First-principles data

Q: What does DFT-HSE06 give for a Pd dopant on a Zn site in ZnO (charge -1, spin 1/2, about Cs symmetry, nucleus: Zn with 4 O at 1.97 to 1.98 Å, 5.05 Å from the atom with the most spin)?
A: The ⁶⁷Zn electric quadrupole coupling e²qQ/h is 1.27 MHz, the quadrupolar asymmetry parameter ηQ is 0.23, the spin density integrated over the atom's Voronoi cell is 0.002 electrons, the integrated s spin density inside the atomic PAW sphere is 0.001 electrons and the p contribution to the site's PAW-sphere spin magnetisation is 0.001 electrons.